{"formula": "aqueous [Fe(C6H5O2)(H2O)4]²⁺", "case": "octahedral, sextet, ligand bound by 1 phenolic O and 1 phenolic OH, protonated at coordinated phenolic O; ligand, in any protonation state: catecholate", "xc": "ωB97M-V/SMD//B3LYP-D4 with no outer waters", "remark": "a ligand is largely a radical, so the oxidation state is only formal", "Wiberg bond order from Fe to the ligand's phenolic O": 0.28, "Wiberg bond order from Fe to the ligand's phenolic OH": 0.12, "smallest Fe–O(water) Wiberg bond index (WBI)": 0.17, "WBI_max(Fe–OH₂)": 0.19}